cubic NPt2W3 (P4_132) by r²SCAN => principal EFG component V_zz at the W site -12.6 ×10²¹ V/m², W-site field-gradient asymmetry parameter 0.78, principal EFG component V_zz at the N site 1.33 ×10²¹ V/m², N-site field-gradient asymmetry parameter 0.00, modulus of the nitrogen nuclear quadrupole coupling e²Qq/h 0.656 MHz, highest N NQR frequency 0.492 MHz
CrV3O10 (P-4m2) by r²SCAN+U+rVV10 => compression modulus 72 GPa
Os2O5 (C2/c) by r²SCAN => calculated E_g^dir 0.12 eV, calculated band gap with SOC 0.00 eV
monoclinic CrI6Mg2 (C2/m) by r²SCAN+U+rVV10 => V/N 34.0 Å³ per atom
tetragonal CuGe2LaRh (I-4m2) by r²SCAN => compression modulus 113 GPa
Rb2Li3AlO4 (Ibam) by r²SCAN => hull distance 0.0 meV atom⁻¹, crystal binding energy relative to isolated atoms 4.34 eV per atom, D_calc 3.55 g/cm³
monoclinic AgBr5HgK (C2/c) by r²SCAN+rVV10 => K 3p orbital occupancy per atom 6.0, band center ε_3p − E_F of occupied K states -12.53 eV, Ag 4d orbital occupancy per atom 9.6, band center ε_4d − E_F of occupied Ag states -3.44 eV, Hg 5d orbital occupancy per atom 10, band center ε_5d − E_F of occupied Hg states -6.14 eV
AcAg2Ge2 (I4/mmm) by r²SCAN => Ge 4s orbital occupancy per atom 1.4, band center ε_4s − E_F of occupied Ge states -8.79 eV, Ge 4p orbital occupancy per atom 3.1, band center ε_4p − E_F of occupied Ge states -2.98 eV
trigonal F6LiScSr (P-31c) by r²SCAN => conduction-band density-of-states effective mass 42 m₀, effective density of states for electrons at T = 300 K 6.7e+21 cm^-3, splitting between the lowest and second-lowest conduction bands 0.00 eV, m_h* 20 m₀, density-of-states mass m_d* for holes 32 m₀, hole effective density of states (Nv) at 300 K 4.5e+21 cm^-3
monoclinic CdCl2O2Pb2 (C2/m) by HSE06 => calculated E_g^dir 3.50 eV, calculated band gap with SOC 3.20 eV, calculated minimum direct band gap with spin-orbit coupling 3.37 eV
monoclinic FLuO3Te (P2_1/m) by r²SCAN => Te 5p orbital occupancy per atom 1.9, tellurium 5p band centre (filled states only, valence band top at zero) -3.94 eV, O 2p orbital occupancy per atom 5.0, oxygen 2p band centre (filled states only, valence band top at zero) -2.37 eV, F 2p orbital occupancy per atom 5.6, fluorine 2p band centre (filled states only, valence band top at zero) -3.77 eV
olivine Cd2GeO4 by r²SCAN shifted to the HSE06 gap => static index of refraction (electronic only) 1.90, high-frequency dielectric constant 3.59, RI at 589 nm 1.94, long-wavelength refractive-index anisotropy 0.046, Δn(589 nm) 0.046, Abbe value 25